DFT results

Within rev-vdW-DF2, an ordered monolayer of the carboxylic acid C12H24O3 (R-COOH → RCOO* + H*, R = 11-hydroxyundecyl, H* on a surface anion) on bare rutile SnO₂(110) (4.66 molecules/nm², 2 per cell) (remark: not checked against measurements; sensitive to the slab's thickness; not every molecule is bonded to the surface; protons moved, so the layer isn't quite the equation's product) is found to have an average reaction energy per adsorbate (uncoated surface and gas as reference, negative = favourable) of -2.78 eV and an energy change per unit area on reaction of the gas with the uncoated surface (negative if energy is released) of -13.0 eV/nm².

An ordered monolayer of the phosphonic acid C12H27O3P (R-PO(OH)2 → RPO3H* + H*, R = dodecyl, H* on a surface anion) on bare (001)-oriented monoclinic ZrO₂ surface (3.73 molecules/nm², 1 per cell) was studied in rev-vdW-DF2 (remark: not checked against measurements; the surface may rebuild to a lower form; includes a rearrangement of the surface), where its average reaction energy per adsorbate (uncoated surface and gas as reference, negative = favourable) equals -4.14 eV and its energy change per unit area on reaction of the gas with the uncoated surface (negative if energy is released) equals -15.4 eV/nm².

Within BEEF-vdW on rev-vdW-DF2 geometries, an ordered monolayer of the carboxylic acid C5H10O2 (R-COOH → RCOO* + ½ H2, R = butyl) on uncoated ZrN(100) substrate (4.77 molecules/nm², 1 per cell) (remark: not checked against measurements) is found to have an average reaction energy per adsorbate (uncoated surface and gas as reference, negative = favourable) of -2.98 eV and a work function of the bare surface of 2.71 eV.

An ordered monolayer of the thiol C4H10S (R-SH → RS* + ½ H2, R = butyl) on bare Pd(111) (4.36 molecules per nm², 2 per cell) was studied in rev-vdW-DF2 (remark: not checked against measurements; r2SCAN+rVV10's magnetism here may be an artefact), where its average reaction energy per adsorbate (uncoated surface and gas as reference, negative = favourable) equals -1.83 eV, its energy change per unit area on reaction of the gas with the uncoated surface (negative if energy is released) equals -8.0 eV/nm² and its work function of the bare surface equals 5.56 eV.

Within BEEF-vdW on rev-vdW-DF2 geometries, an ordered monolayer of the thiol C12H23F3S (R-SH → RS* + ½ H2, R = 12,12,12-trifluorododecyl) on clean rhodium (111) surface (3.22 molecules/nm², 1 per cell) (remark: not checked against measurements) is found to have an average reaction energy per adsorbate (uncoated surface and gas as reference, negative = favourable) of -2.33 eV and a work function of the bare surface of 5.37 eV.

Within optB88-vdW on rev-vdW-DF2 geometries, an ordered monolayer of the thiol C12H23F3S (R-SH → RS* + ½ H2, R = 12,12,12-trifluorododecyl) on uncoated NiAl(110) substrate (3.46 molecules/nm², 2 per cell) (remark: not checked against measurements) is found to have an average reaction energy per adsorbate (uncoated surface and gas as reference, negative = favourable) of -2.58 eV.

An ordered monolayer of the thiol C11H24OS (R-SH → RS* + H*, R = 11-hydroxyundecyl, H* on a surface anion) on uncoated GaN(10-10) substrate (4.06 molecules/nm², 2 per cell) was studied in rev-vdW-DF2 (remark: not checked against measurements), where its average reaction energy per adsorbate (uncoated surface and gas as reference, negative = favourable) equals -3.68 eV and its energy change per unit area on reaction of the gas with the uncoated surface (negative if energy is released) equals -14.9 eV/nm².

An ordered monolayer of the phosphonic acid C12H24F3O3P (R-PO(OH)2 → RPO3H* + ½ H2, R = 12,12,12-trifluorododecyl) on uncoated TiN(100) substrate (3.2 molecules/nm², 2 per cell) was studied in optB88-vdW on rev-vdW-DF2 geometries (remark: not checked against measurements), where its average reaction energy per adsorbate (uncoated surface and gas as reference, negative = favourable) equals -4.56 eV.

Within optB88-vdW on rev-vdW-DF2 geometries, an ordered monolayer of the phosphonic acid C6H2F5O3P (R-PO(OH)2 → RPO3H* + ½ H2, R = pentafluorophenyl) on bare Ta(110) (3.72 molecules per nm², 2 per cell) (remark: not checked against measurements) is found to have an average reaction energy per adsorbate (uncoated surface and gas as reference, negative = favourable) of -3.64 eV.

Within BEEF-vdW on rev-vdW-DF2 geometries, an ordered monolayer of the carboxylic acid C7H6O2 (R-COOH → RCOO* + ½ H2, R = phenyl) on clean gold (111) surface (3.43 molecules/nm², 1 per cell) (remark: not checked against measurements; without the herringbone reconstruction) is found to have an average reaction energy per adsorbate (uncoated surface and gas as reference, negative = favourable) of 0.37 eV and a work function of the bare surface of 5.37 eV.

Within BEEF-vdW on rev-vdW-DF2 geometries, an ordered monolayer of the silanetriol C10H7F17O3Si (O-H* + R-Si(OH)3 → O-Si(OH)2R* + H2O, R = 1H,1H,2H,2H-perfluorodecyl) on Si(111), with one OH on each top Si atom (2.61 molecules/nm², 1 per cell) (remark: not checked against measurements; the silanes aren't cross-linked) is found to have an average reaction energy per adsorbate (uncoated surface and gas as reference, negative = favourable) of -1.50 eV.

An ordered monolayer of the thiol C6H5F9S (R-SH → RS* + ½ H2, R = 1H,1H,2H,2H-perfluorohexyl) on bare Ir(111) (3.14 molecules per nm², 2 per cell) was studied in BEEF-vdW on rev-vdW-DF2 geometries (remark: not checked against measurements; a thicker slab probably binds a little more strongly), where its average reaction energy per adsorbate (uncoated surface and gas as reference, negative = favourable) equals -1.80 eV.

Within BEEF-vdW on rev-vdW-DF2 geometries, an ordered monolayer of the thiol C12H26S (R-SH → RS* + ½ H2, R = dodecyl) on clean aluminum (111) surface (3.63 molecules/nm², 1 per cell) (remark: not checked against measurements; a thicker slab binds a little more weakly) is found to have an average reaction energy per adsorbate (uncoated surface and gas as reference, negative = favourable) of -1.88 eV.

Within rev-vdW-DF2, an ordered monolayer of the sulfonic acid C6H6O3S (R-SO3H → RSO3* + ½ H2, R = phenyl) on bare Ru(0001) (3.17 molecules per nm², 1 per cell) (remark: not checked against measurements) is found to have an average reaction energy per adsorbate (uncoated surface and gas as reference, negative = favourable) of -1.98 eV, an energy change per unit area on reaction of the gas with the uncoated surface (negative if energy is released) of -6.3 eV/nm² and a work function of the bare surface of 5.35 eV.

Within rev-vdW-DF2, an ordered monolayer of the amine C18H39N (R-NH2 → RNH2*, R = octadecyl) on clean copper (110) surface (4.46 molecules/nm², 2 per cell) (remark: not checked against measurements; a thicker slab binds a little more weakly) is found to have an average reaction energy per adsorbate (uncoated surface and gas as reference, negative = favourable) of -2.25 eV and an energy change per unit area on reaction of the gas with the uncoated surface (negative if energy is released) of -10.1 eV/nm².

An ordered monolayer of the phosphonic acid C12H27O3P (R-PO(OH)2 → RPO3H* + ½ H2, R = dodecyl) on bare CoSi2(111), ending in a Si-Co-Si trilayer (3.28 molecules/nm², 2 per cell) was studied in rev-vdW-DF2 (remark: not checked against measurements), where its average reaction energy per adsorbate (uncoated surface and gas as reference, negative = favourable) equals -2.84 eV, its energy change per unit area on reaction of the gas with the uncoated surface (negative if energy is released) equals -9.3 eV/nm² and its work function of the bare surface equals 5.31 eV.